First-principles data

* rhombohedral AuLaO2(11-20) (R-3m, no. 166), 7.8 Å film: GGA-PBE mean distance to the nearest neighbour 2.088 Å, distance between the film's outermost nuclei 5.592 Å
* rhombohedral Mg3TeO6 (R-3, no. 148), N substituting for O (site 1 of 2), 1 in 24: MACE-MPA-0 (machine-learned potential) substitution energy 5.18 eV